First-principles data

Rb2VCl3F [Immm] by CHGNet 0.3.0 (machine-learned potential) (remark: not the ground state; without LO-TO splitting) -> highest-frequency Γ mode without LO–TO splitting 311 cm⁻¹
Mn2NiPt9 [P-3m1] by optB86b-vdW -> total magnetic moment per atom 0.78 μB/atom